Task: estimate the MACE-MPA-0 (machine-learned potential) result for BaSrRuTiO6 [No. 131].
Answer: E_form -2.58 eV/atom

Q: What does rSCAN give for Sn2SSe2Te [No. 156] (remark: doubtful: it includes the strain energy of another functional's geometry)?
A: The E_form is -0.10 eV/atom.

Task: estimate the MS2 result for VHf7Si8 [No. 47] (remark: doubtful: it includes the strain energy of another functional's geometry).
Answer: E_form -0.34 eV/atom

Task: estimate the SevenNet-0+D3(BJ) (machine-learned potential) result for TiSi3O8 [R-3m] (R-3m order with 38% unlike pairs).
Answer: E_form -2.84 eV/atom

Q: What does PET-OMat-S (machine-learned potential) give for AgCu2Sn [No. 25]?
A: The E_form is 0.05 eV/atom.

Q: What does DFT-PBE give for K2TaVS6 [No. 123] (remark: doubtful: it includes the strain energy of another functional's geometry)?
A: The E_form is -0.84 eV/atom.

Q: What does MACE-MPA-0 (machine-learned potential) give for YRh2Ge2 [No. 139]?
A: The E_form is -0.90 eV/atom.

Q: What does RPBE give for TiZr2TaSe8 [C2/m] (remark: doubtful: it includes the strain energy of another functional's geometry)?
A: The E_form is -1.02 eV/atom.

Task: estimate the DFT-PBEsol result for CaFe2TiO6 [No. 146].
Answer: E_form -2.23 eV/atom

Q: What does DFT-PBEsol give for TaNbO5 [No. 31]?
A: The E_form is -2.81 eV/atom.

Q: What does DFT-PBE give for Nb3Ru2CoGe3 [No. 46]?
A: The E_form is -0.40 eV/atom.

Task: estimate the DFT-PBEsol result for FeCrB7C [No. 6].
Answer: E_form -0.12 eV/atom